Formula, Symmetry, System, Method, Remark, Result
amorphous CaMgSi2O6, -, "reaction Ca-O + H2 → Ca-H + H-O of one molecule with one Ca-O bond, at one 2.33 Å bond picked as typical, with the attacked Ca bonded to 8 O, and the leaving O to 1 Si, 1 Mg and 2 Ca at angles of 84°, 91° and 140° to the bond", PBE0-D3(BJ) on r²SCAN+rVV10 geometries, a learned potential made the glass, calculated Γ-point band gap of the cell before the molecule is introduced 6.69 eV; calculated Γ-point band gap of the supercell in the pre-reaction complex 6.77 eV; calculated supercell bandgap at the Γ point in the transition state 6.18 eV; calculated cell bandgap at the Γ point after the reaction 6.18 eV
monoclinic (P21/c) ZrO2 with Ba on 6.25% of the cation sites and compensating vacancies on 3.12% of the O sites, -, "clamped to the polar phase's (001) plane at +2% biaxial strain, in its own lowest orientation, one quasi-random Zr30Ba2O62 cell", HSE06 on r²SCAN+rVV10 geometries, not checked against measurements, energy relative to the polar orthorhombic Pca2_1 film -49.9 meV per formula unit
c-boron nitride, -, "interstitial titanium atom, uncharged defects, concentration 1×10^20 cm^-3", r²SCAN + T-matrix and Boltzmann transport, this method missed its lab check, mean phonon-defect scattering rate τ⁻¹ at a frequency of 3 THz 0.81 ns⁻¹; mean phonon-defect scattering rate τ⁻¹ at a frequency of 4 THz 2.9 ns⁻¹; mean phonon-defect scattering rate τ⁻¹ at a frequency of 6 THz 27 ns⁻¹; mean phonon-defect scattering rate τ⁻¹ at a frequency of 8 THz 320 ns⁻¹; mean phonon-defect scattering rate τ⁻¹ at a frequency of 12 THz 220 ns⁻¹; mean phonon-defect scattering rate τ⁻¹ at a frequency of 16 THz 240 ns⁻¹
theta-Al2O3, C2/m, "vacancy of O next to interstitial H, charge 0, spin 1/2, on the O site with 3 Al at a mean 1.79 Å, about Cs symmetry, nucleus: Al with 6 O at 1.85 to 2.00 Å, 3.25 Å from the atom with the most spin, mean of 2 alike", DFT-HSE06, this charge is never the stable one, ²⁷Al quadrupolar coupling constant 2.89 MHz; η 0.72; spin-up minus spin-down electron count in the atom's Voronoi cell 0.004 electrons; spin-up minus spin-down s occupation in the atom's PAW sphere 0.002 electrons; Np↑ − Np↓ in the atom's PAW sphere 0.002 electrons; d-orbital spin population in the atom's PAW sphere 0.001 electrons
amorphous Ga-Zn-O with Ga:Zn = 1:1, -, "O atom (bonded to 2 Ga and 2 Zn; 2.67 Å from the defect) at interstitial H (charge -1; as H on metal; nearest metals Zn at 1.6 Å, Zn at 1.8 Å, Ga at 2.8 Å, Zn at 2.9 Å and Zn at 2.9 Å)", HSE06 on r²SCAN geometries, such values missed their lab check; a learned potential made the glass; usually not the lowest form at this charge, NQCC C_Q for ¹⁷O 3.41 MHz
gaseous Co(O)H2, -, name: dihydridooxocobalt, binary-encounter-Bethe (BEB) theory on G0W0 levels//ωB97X-D3(BJ), "not checked against measurements; a species has a lower, rearranged form", total ionisation cross section σ_ion for 10 eV electrons 0.00599 Å²; total ionisation cross section σ_ion for 12 eV electrons 0.157 Å²; total ionisation cross section σ_ion for 15 eV electrons 0.741 Å²; total ionisation cross section σ_ion for 20 eV electrons 1.93 Å²; total ionisation cross section σ_ion for 30 eV electrons 3.57 Å²; total ionisation cross section σ_ion for 50 eV electrons 5.18 Å²
wurtzite AlN with Zn on 8.33% of the cation sites and Hf on 8.33% of the cation sites, -, "(0001) film at 0% biaxial strain, one quasi-random Al40Zn4Hf4N48 cell, lowest unconstrained path found for polarization reversal in 48 formula units", DFT-r2SCAN, not checked against measurements, switching barrier Eb 80.0 meV per formula unit
non-passivated (11-20) surface of 4H-SiC, -, "C atom (bonded to 3 H and Si; one of 3 alike) of intact adsorbed SiMe3Cl, adsorbate coverage of 0.93 per nm²", HSE06 ΔSCF on r²SCAN+rVV10 geometries, "its lab check passed, but had no case like this; at best metastable, as a reacted form is lower", binding energy Eb of the carbon 1s level with respect to the vacuum level of the surface without adsorbates (calibrated to one measured line) 290.21 eV; ΔEB(C 1s) relative to the substrate line 2.31 eV
diamond cubic elemental silicon, -, "complex formed by an interstitial nickel atom and boron at a substitutional site, charge 0, spin 1/2, about Cs symmetry, nucleus: Si with 4 Si at 2.36 to 2.40 Å and 1 Ni at 2.77 Å, 2.77 Å from the atom with the most spin", DFT-HSE06, -, spin-up minus spin-down electron count in the atom's Voronoi cell 0.009 electrons; spin-up minus spin-down s occupation in the atom's PAW sphere 0.003 electrons; Np↑ − Np↓ in the atom's PAW sphere 0.001 electrons; d-orbital spin population in the atom's PAW sphere 0.002 electrons
reaction Ni(CH2CHCH2)(Cp)* → Ni(CH2CHCH2)* + (Cp)* on Si-terminated NiSi2(111) precovered with 5.2 CH2CHCH2 per nm², -, supercell area of 1.15 nm², rev-vdW-DF2, "this method missed its lab check on clean surfaces' barriers; counts from the reactant's rearranged layer; the top may be too high, as its layer is in a higher form than the reactant's; the search may have missed a lower arrangement of the layer; a lower path may have been missed; only an estimate, as no saddle converged", energy of the activated complex relative to the reactant in the gas phase 3.69 eV
adsorbate-free Al(111) surface, -, "ordered monolayer of the thiol C12H10S (R-SH → RS* + ½ H2, R = biphenyl-4-yl), molecular coverage 4.84 nm⁻², 2 per periodic cell", rev-vdW-DF2, this kind of calculation missed its lab check, "film thickness from the topmost atom of the uncoated substrate to the topmost atom of the monolayer, ignoring hydrogen 10.2 Å"
wurtzite aluminium nitride, P63mc, "complex formed by the nitrogen self-interstitial and a scandium-for-aluminum substitution, charge +2, spin 1/2, about Cs symmetry, nucleus: N with 4 Al at 1.83 to 1.91 Å, 2.91 Å from the atom with the most spin, mean of 2 alike", DD-PBE0 on HSE06 geometries, -, isotropic part of the nitrogen-14 hyperfine tensor 2.11 MHz; ¹⁴N anisotropic hyperfine constant b (A∥ = a + 2b) 0.67 MHz; quadrupolar coupling constant CQ for nitrogen-14 0.29 MHz; spin-up minus spin-down electron count in the atom's Voronoi cell 0.010 electrons